Computed values

Q: What does DFT (r2SCAN) give for La3Ag2Au (P4/mmm)?
A: The ΔHf is -0.45 eV/atom.

Task: estimate the DFT (r2SCAN) result for YCo2BP (I4mm).
Answer: ΔHf -0.76 eV/atom